## single Ru atom on defective monolayer h-BN (free-standing, 4-atom vacancy: one N and its three first neighbours)
RPBE on r²SCAN+rVV10 geometries results
remark: the same calculation in r2SCAN+rVV10 missed its lab check
binding energy (at its deepest site, against the free atom, positive if bound): 6.62 eV
energy relative to an adatom on the pristine sheet (at its deepest site): -6.27 eV

## clean Si0.5Ge0.5(001)-(2×1) at the in-plane lattice constant of Si (−2.0% strain), reaction SiH3CH3(g) → SiH2CH3* + H* (dissociative adsorption; SiH2CH3 goes to the Si atom and H to the Ge atom) at the two atoms of one dimer (bare Si and bare Ge), A = 2.36 nm² per surface cell
r²SCAN+rVV10 results
remark: one random arrangement of the alloy
length of the new Si-Si bond in the product: 2.34 Å
length of the new H-Ge bond in the product: 1.54 Å

## an O vacancy near the interface of orthorhombic Hf0.5Zr0.5O2(100) on amorphous SiO2, 3.0 Å into the orthorhombic Hf0.5Zr0.5O2 from interface 2, at a site bonded to 2 Hf + 1 Zr
r2SCAN results
remark: one site in one model; the same calculation in HSE06 missed its lab check
transition level above valence band of orthorhombic Hf0.5Zr0.5O2 (+2/+1): 3.42 eV

## gaseous Sn(OtBu)2, name: bis(tert-butoxo)tin
binary-encounter-Bethe (BEB) theory on Hartree-Fock orbitals with an ωB97M-V threshold results
remark: not checked against measurements
peak total electron-impact ionization cross section: 27.5 Å²
electron energy at the peak of the ionization cross section: 77 eV